First-principles data

formula; space group; theory; formation enthalpy [eV/atom]
Cd3HgZn2Te6; P1; PET-MAD-S 1.6 (machine-learned potential); -0.5
NaBaP; P-62m; PBE+D3(BJ); -0.8
PbCd5Se5Te; Cm; PBE; -0.5
1T-TiSe2; P-3m1; r²SCAN+D3(BJ); -1.3